Calculations on GeSiO$_4$ in #65 (-2% equibiaxial strain in (100)) with RPBE yield a ΔE vs. the undeformed cell of 14.99 meV per atom and a mean in-plane stress (negative in compression) of -13.64 GPa. With WC, we obtain for zincblende cadmium telluride in #216 (under uniaxial strain of -4.5% in the [111] direction) a ΔE vs. the undeformed cell of 11.02 meV per atom and a σ$_{uniaxial}$ (tensile > 0) of -2.219 GPa. With DFT (r2SCAN), we obtain for Ba$_2$LaCu$_2$TlO$_7$ in #25 (under uniaxial strain of -0.5% in the [001] direction) a ΔE vs. the undeformed cell of 0.197 meV per atom and a σ$_{uniaxial}$ (tensile > 0) of -0.653 GPa. With DFT-PBEsol, we obtain for CoAg in #187 (-3.6% axial strain along [1-100] at fixed cross-section) (remark: doubtful) a ΔE vs. the undeformed cell of 15.91 meV per atom.